Ge3S2Se (P21/m), Te substituting for S (site 2 of 2), 1 in 8 | optB88-vdW | theoretical largest gap near EF: 0.502 eV | theoretical HOMO-LUMO energy gap ΔEHL: 0.502 eV
thoreaulite (Ta₂SnO₆), Ge_{Sn} center, site fraction 1/4 | r²SCAN | theoretical largest gap near EF: 2.512 eV | theoretical HOMO-LUMO energy gap ΔEHL: 2.512 eV
Li₃H₃N₂ (Pm) | TASK | theoretical largest gap near EF: 3.657 eV | theoretical HOMO-LUMO energy gap ΔEHL: 3.657 eV
Cs2LiMnH6 (P-3), neutral He interstitial, 30-atom cell | LAK | theoretical largest gap near EF: 1.530 eV | theoretical HOMO-LUMO energy gap ΔEHL: 0.988 eV
ordered GaAs₀.₇₅Sb₀.₂₅ (Pmm2) | RS-DDH | theoretical largest gap near EF: 0.573 eV | theoretical HOMO-LUMO energy gap ΔEHL: 0.573 eV [measured: GaAs0.75Sb0.25 (alloy, F-43m): band gap 1.08 eV (film, 300 K, photoemission)]
ordered MoS₀.₅Se₁.₅ (Pmm2), neutral V_{Se} center (site 3 of 3), 48 atoms/cell | HSE06 | theoretical largest gap near EF: 1.193 eV | theoretical HOMO-LUMO energy gap ΔEHL: 1.193 eV
AgZn₂GaO₄ (I-42m), Mg_{Ag} center, site fraction 1/4 | HSE06 | theoretical largest gap near EF: 1.337 eV | theoretical HOMO-LUMO energy gap ΔEHL: 0.000 eV
Ag₂ZnSiO₄ (Pc), S_{O} center (site 1 of 4), site fraction 1/16 | HSE06 | theoretical largest gap near EF: 1.749 eV | theoretical HOMO-LUMO energy gap ΔEHL: 1.749 eV
Cs₆Li₉S₂Br₁₃ (Cm), dopants close together | HISS | theoretical largest gap near EF: 4.311 eV | theoretical HOMO-LUMO energy gap ΔEHL: 4.311 eV
magnesium orthosilicate (Mg₂SiO₄) (P-3m1) | optB88-vdW | theoretical largest gap near EF: 4.961 eV | theoretical HOMO-LUMO energy gap ΔEHL: 4.961 eV [measured: Mg2SiO4 (forsterite, Pnma): band gap 8.7 eV (300 K, normal-incidence specular reflectance)]
tetragonal WO3 (P4/ncc) | HSE06 | theoretical largest gap near EF: 2.088 eV | theoretical HOMO-LUMO energy gap ΔEHL: 2.088 eV [measured: WO3 (phase not stated): band gap 2.6 eV (direct)]
ordered Cd₀.₂₅Zn₀.₇₅S₀.₇₅Se₀.₂₅ (Pmm2) | r²SCAN | theoretical largest gap near EF: 1.968 eV | theoretical HOMO-LUMO energy gap ΔEHL: 1.968 eV